Compound	Space group	Functional	Result
monoclinic Cu2GeNiS4	C2	DFT (r2SCAN)	effective electron mass at 7° to the ab-plane normal 2.0 m_0; electron m* (∥ b) 2.1 m_0; electron effective mass in a direction tilted 7 degrees from the a axis 4.2 m_0
orthorhombic Rb2NaInP2 (rubidium sodium indium phosphide)	Ibam	r2SCAN+rVV10	c-axis electron effective mass 0.18 m_0; electron effective mass me* along the a direction 0.20 m_0; electron m* (∥ b) 0.20 m_0